{"formula": "thermal ALD of WSi2 on Si-terminated tetragonal WSi2(112) from WOCl4, then SiH4, then H2", "case": "doses: 10 Pa for 2 s then 100 Pa for 10 s then 100 Pa for 10 s, with 5 s purges", "xc": "a mean-field microkinetic model on rev-vdW-DF2 (worse than guessing on published processes)", "remark": "this model missed its lab check; some by-products' volatility is assumed; saturation is unsure, as dense layers rebuild the surface; no growth of WSi2, with solid SiO2 favoured; that may be false, as this functional puts deposition too far uphill", "net growth per cycle of silicon at a deposition temperature of 100 °C [atoms/nm²]": 0.00, "net growth per cycle of tungsten at a deposition temperature of 100 °C [atoms/nm²]": 0.00, "net growth per cycle of silicon at a deposition temperature of 200 °C [atoms/nm²]": 0.00, "net growth per cycle of tungsten at a deposition temperature of 200 °C [atoms/nm²]": 0.00, "net growth per cycle of silicon at a deposition temperature of 300 °C [atoms/nm²]": 0.00, "net growth per cycle of tungsten at a deposition temperature of 300 °C [atoms/nm²]": 0.00}
{"formula": "thermal ALD of TiSi2 on Si-terminated C54-TiSi2(111) from TiCpCl3, then SiHCl3, then H2", "case": "doses: 10 Pa for 2 s then 100 Pa for 10 s then 100 Pa for 10 s, with 5 s purges", "xc": "a mean-field microkinetic model on optB88-vdW//rev-vdW-DF2 (worse than guessing on published processes)", "remark": "this model missed its lab check; the model has no sink for the precursor's carbon, so any that stays limits growth; saturation is unsure, as dense layers rebuild the surface; etching, with solid TiC favoured; that may be false, as this functional puts deposition too far uphill", "net growth per cycle of silicon at a deposition temperature of 200 °C [atoms/nm²]": -1.2, "net growth per cycle of titanium at a deposition temperature of 200 °C [atoms/nm²]": -0.62}
{"formula": "thermal-mode ALD of TaSi2, step 1 Ta(CH3)3Cl2, step 2 Si2Cl6, step 3 H2, on the Si-terminated TaSi2(10-12) growth surface", "case": "doses: 10 Pa for 2 s then 100 Pa for 10 s then 100 Pa for 10 s, with 5 s purges", "xc": "a mean-field microkinetic model on r2SCAN+rVV10//rev-vdW-DF2 (worse than guessing on published processes)", "remark": "this model missed its lab check; the model has no sink for the precursor's carbon, so any that stays limits growth; saturation is unsure, as dense layers rebuild the surface; no growth of TaSi2, with solid C favoured; that may be false, as this functional puts deposition too far uphill", "net growth per cycle of silicon at a deposition temperature of 400 °C [atoms/nm²]": 0.25, "net growth per cycle of tantalum at a deposition temperature of 400 °C [atoms/nm²]": 0.12}